Calculated properties

formula & space group & method & volume [Å³ per atom] \\
\hline
MoWC2 & P-1 & HSE06 & 11.0 \\
Zr2Fe2Ga & C2/m & HISS & 15.7 \\
Rb$_{2}$SeI$_{4}$ & I4/mmm & optB88-vdW & 45.6 \\
Li$_{2}$TlBiI$_{4}$Br$_{2}$ & P1 & PBEsol & 36.3 \\